DFT results

compound	symmetry	method	remark	energy relative to the Pnma phase [meV/atom]
CO2-III	Cmce	DFT-LDA	doubtful: it includes the strain energy of another functional's geometry	-5.07